DFT results

Compound  Space group  Case  Theory  Remark  Result
PdV2  P4/nmm, No. 129  at a pressure of 2 GPa  DFT-r2SCAN  -  volume 13.7 Å^3/atom
Pt7Ni2  P-31m  at 5 GPa  MEAM (force field)  without LO-TO splitting  highest optical phonon frequency at Γ 212 1/cm
MgCd2Hg2Se5  I-4m2  -1.2% uniaxial strain along [110]  HISS  -  theoretical min. direct gap 1.279 eV; elastic strain energy 0.361 meV atom⁻¹; σ_uniaxial (tensile > 0) -0.336 GPa
ZnCdLi2Sb2  R3m, No. 160  -  DFT-PBEsol  -  conduction-band effective mass 0.05 m0
VSrO2  C2/m, No. 12  -  rMGGAC  -  largest atomic spin magnetic moment 2.443 Bohr magnetons
ZrAuAgLi2S4  I222, No. 23  -  PET-OMAD-S+D3(BJ) (machine-learned potential)  -  ΔEf -0.97 eV atom⁻¹
Hf3Sr2O8  C2/m, No. 12  at a pressure of 1.5 GPa  DFT-r2SCAN  -  first-shell Hf bond distance (max.) 2.208 Å; volume change -1.253 %
SbSe5  P2/m, No. 10  -  DFT-r2SCAN  -  volume 25.5 Å^3/atom